Simulation summary

Formula  Symmetry  Case  Functional  Cleaving energy [J/m^2]
AuAlSe2  Pmn2_1, no. 31  ultrathin sheet, N = 3 layers  PBE+D3(BJ)  0.43
PtPBr  P3m1, no. 156  ultrathin sheet, N = 2 layers  PBE+D3(BJ)  0.40
Au2SO4  Fddd, no. 70  ultrathin sheet, N = 4 layers  r2SCAN+D3(BJ)  0.36
CdTeMoO6  P-42_1m, no. 113  ultrathin sheet, 1L  rev-vdW-DF2  0.45
SnPtSe4  P2/m  sheet, 1 layer  optB88-vdW  0.40
NbWS4  Cm, no. 8  ultrathin sheet, N = 2 layers  DFT (LDA)  0.44
ordered In0.5Ga0.5Se  P-3m1, no. 164  ultrathin sheet, 1L  DFT (LDA)  0.15
SnO  Pmn2_1, no. 31  ultrathin sheet, 1L  PBE+D3(BJ)  0.39
AlSe  C2/m  sheet, 4 layers  r2SCAN+D4  0.19
SbBr3  C2/m, no. 12  ultrathin sheet, N = 2 layers  vdW-DF  0.19
TiOCl  Pmmn, no. 59  ultrathin sheet, 1L  r2SCAN+D3(BJ)  0.28
Hf2ZrSe3Te3  Cm, no. 8  ultrathin sheet, N = 2 layers  PBE+D3(BJ)  0.47
GeP  C2/m, no. 12  ultrathin sheet, N = 2 layers  PBE+D3(BJ)  0.53
CdCl2  R-3m  sheet, 2 layers  MACE-MPA-0+D3(BJ) (machine-learned potential)  0.21
ZrTe5  Cmcm, no. 63  ultrathin sheet, 1L  PET-OMat-S+D3(BJ) (machine-learned potential)  0.34
ordered GaSe0.5S0.5  P3m1, no. 156  ultrathin sheet, N = 2 layers  PBE+D3(BJ)  0.31